Crystal & Space group & Functional & Remark & Result \\
\hline
Ba1 Sn5 & P6/mmm & DFT (r2SCAN) & - & EFG tensor eigenvalue Vzz for Ba -4.88 ×10²¹ V/m²; EFG asymmetry parameter η at the Ba site 0.00; Ba quadrupolar coupling constant CQ (absolute value) 27.8 MHz; highest zero-field quadrupole resonance frequency of the Ba nuclei 13.9 MHz \\
Co1 Cs3 O4 & Pnma & r²SCAN+U & - & Co–O nearest-neighbor distance 1.73 Å; Cs–O nearest-neighbor distance 2.94 Å \\
Er1 O8 Pa1 V2 & I-4 & DFT (r2SCAN) & 4f levels left out & calculated energy band gap 0.29 eV \\
Ca4 H12 Rh3 & Im-3m & DFT (r2SCAN) & - & Drude plasma energy ħΩ_p 4.75 eV; root-mean-square Fermi velocity 8.27 ×10⁵ m/s; ρλ 18.6 ×10⁻¹⁶ Ω m² \\